DFT results

Crystal & Space group & Case & Functional & Remark & Result & experimental value \\
\hline
La6In2N & #225 & - & PET-OMat-S (machine-learned potential) & - & lowest optical phonon at the zone centre (negative if imaginary) 31.72 cm⁻¹ & - \\
Ta4PtCu3Al4 & #38 & at 10 GPa & MACE-MPA-0 (machine-learned potential) & - & volume 14.2 Å³ per atom & - \\
Co2NiGa3 & #123 & - & LAK & - & calculated band gap 0.00 eV & - \\
BiVO3 & #161 & - & DFT (r2SCAN) & - & density 8.337 g/cm³; mean distance to the nearest neighbour 2.058 Å; lattice constant a 5.574 Å; lattice constant c 13.67 Å; mean distance from the V site to its 6 nearest neighbours 2.019 Å & - \\
LuHgSn2 & P4/nmm & - & DFT-PBEsol & - & bulk modulus 70 GPa & - \\
RhNi3Pd2 & P4/mmm & - & MACE-MPA-0 (machine-learned potential) & - & shear modulus (Hill average) 80.04 GPa; Young's modulus (Hill average) 210.1 GPa; elastic constant C11 304.7 GPa; elastic constant C12 103.3 GPa; elastic constant C13 158.9 GPa; elastic constant C33 231.4 GPa & - \\
RuNi6Ag3 & #156 & - & DFT (r2SCAN) & - & energy of formation 0.24 eV per atom & - \\
CrSn2O6 & #136 & - & DFT (r2SCAN) & - & volume 11.2 Å³ per atom & - \\
HfZrSeTe5 & Pm & - & r2SCAN+rVV10 & - & density of states within about 0.2 eV of the Fermi level 0.230 states/eV per atom & - \\
Ni4BiSn2Sb & I4/mmm & - & hybrid DFT (HSE06) & - & calculated band gap 0.00 eV & - \\
Ag2F3 & R-3c & started as R-3 & hybrid DFT (HSE06) & doubtful: the run may have ended in a false, metastable or unconverged electronic or spin state & density of states within about 0.2 eV of the Fermi level 0.296 states/eV per atom & - \\
Mg2TaS3 & #164 & - & DFT-PBEsol & without LO-TO splitting & top optical phonon 378 cm⁻¹ & - \\
magnesium tin nitride (MgSnN2) & #166 & - & DFT (r2SCAN) & - & mean electron mass 0.19 electron masses & - \\
CsCu2P & I41/amd & at 2 GPa & DFT-PBEsol & - & calculated band gap 0.59 eV & - \\
Ni3Fe & P63/mmc & - & PBEsol+SOC & - & density of states within about 0.2 eV of the Fermi level 0.836 states/eV per atom; largest spin moment on one atom 2.803 μB; largest orbital moment on one atom, in size 0.054 μB & Ni3Fe (phase not stated): ordered moment 2.97 μB (for Fe, ordered alloy, order about 0.9 assumed, neutron diffraction) \\
Mo7Co6 & #166 & +4.5% uniaxial strain along [1-100], other dimensions held & DFT (r2SCAN) & - & mean distance to the nearest neighbour 2.475 Å; shortest distance from Co to its first shell of neighbours 2.337 Å; longest distance from Co to its first shell of neighbours 2.977 Å & - \\